Task: estimate the PET-MAD-S 1.6 (machine-learned potential) result for rhombohedral LiLuTe₂ (space group R3̄m).
Answer: bulk elastic modulus 36 GPa

Q: What does DFT (PBEsol) give for monoclinic ordered Ga₀.₅In₀.₅F₂ (space group C2/c)?
A: The bulk elastic modulus is 38 GPa.

Q: What does rVV10 give for orthorhombic V₂HfWS₈ (space group Pmm2)?
A: The bulk elastic modulus is 50 GPa.

Q: What does DFT (PBEsol) give for triclinic InGa₃Al₂P₂As₄ (space group P1)?
A: The bulk elastic modulus is 72 GPa.

Q: What does HSE06 hybrid DFT give for CaYPt2 (space group P4/mmm)?
A: The bulk elastic modulus is 80 GPa.

Q: What does DFT (PBEsol) give for monoclinic AuAlSe₂ (space group C2/c)?
A: The bulk elastic modulus is 65 GPa.

Task: estimate the DFT (PBEsol) result for rhombohedral SrCaPt₃Zn (space group R3m).
Answer: bulk elastic modulus 119 GPa

Task: estimate the DFT (PBEsol) result for scheelite SrWO₄.
Answer: bulk elastic modulus 72 GPa
Experimentally, it has a bulk modulus of 64 GPa.

Q: What does SevenNet-0 (machine-learned potential) give for rhombohedral ordered Zr₀.₂₅Ti₀.₇₅S₂ (space group R3̄m)?
A: The bulk elastic modulus is 41 GPa.

Q: What does DFT (PBEsol) give for rhombohedral BaGeO (space group R3̄m)?
A: The bulk elastic modulus is 27 GPa.

Task: estimate the DFT (PBEsol) result for rhombohedral K₃BiF₆ (space group R3).
Answer: bulk elastic modulus 27 GPa

Task: estimate the DFT (PBEsol) result for tetragonal KCd₂AlS₄ (space group I4̄2m).
Answer: bulk elastic modulus 40 GPa

Q: What does DFT (PBEsol) give for In2Ga3BP6 (space group Pmm2)?
A: The bulk elastic modulus is 86 GPa.

Q: What does DFT (PBEsol) give for Cd3HgS3Se (space group P3m1)?
A: The bulk elastic modulus is 58 GPa.

Q: What does HSE06 hybrid DFT give for hexagonal BaAuIn (space group P6̄m2)?
A: The bulk elastic modulus is 38 GPa.

Q: What does DFT (PBEsol) give for RhCuAl2 (space group P4/mmm)?
A: The bulk elastic modulus is 172 GPa.